Simulation summary

trigonal RbIrCdH₆ [P312] was studied in DFT-r2SCAN, where its r2SCAN gap without SOC equals 3.20 eV.
Within DFT-r2SCAN, CuSnF5 [C2/c] is found to have a r2SCAN gap without SOC of 0.10 eV.
Within DFT-r2SCAN, monoclinic AlWO₄ [C2/m] is found to have a r2SCAN gap without SOC of 1.39 eV.
Cs2RbLaF6 [P21/c] was studied in DFT-r2SCAN, where its r2SCAN gap without SOC equals 6.95 eV.
Within DFT-r2SCAN, trigonal KCdIrCl₆ [P312] is found to have a r2SCAN gap without SOC of 2.57 eV.
Rb4HgAs2 [R-3m] was studied in DFT-r2SCAN, where its r2SCAN gap without SOC equals 0.96 eV.
Within DFT-r2SCAN, triclinic C₁₂H₁₅N₅O₅ [P-1] is found to have a r2SCAN gap without SOC of 1.96 eV.
Within DFT-r2SCAN, Tl2PtBr2Cl4 [I4/mmm] is found to have a r2SCAN gap without SOC of 1.36 eV.
cubic Ge₃As₄ [P-43m] was studied in DFT-r2SCAN, where its r2SCAN gap without SOC equals 0.40 eV.
tetragonal BaSi₂P₂ [P4₂mc] was studied in DFT-r2SCAN, where its r2SCAN gap without SOC equals 0.96 eV.
triclinic K₂CaV₂O₇ [P-1] was studied in DFT-r2SCAN, where its r2SCAN gap without SOC equals 3.80 eV.
Within DFT-r2SCAN, triclinic C₁₁H₁₀N₂ [P-1] is found to have a r2SCAN gap without SOC of 3.62 eV.
monoclinic NaScSi₂O₆ [C2/c] was studied in DFT-r2SCAN, where its r2SCAN gap without SOC equals 5.64 eV.
Within DFT-r2SCAN, monoclinic C₁₄H₁₄CdN₂O₅S₂ [C2/c] is found to have a r2SCAN gap without SOC of 3.32 eV.
monoclinic C₁₁H₁₈O₄ [P2₁] was studied in DFT-r2SCAN, where its r2SCAN gap without SOC equals 4.93 eV.
LiTaO2 [P63/mmc] was studied in DFT-r2SCAN, where its r2SCAN gap without SOC equals 2.13 eV.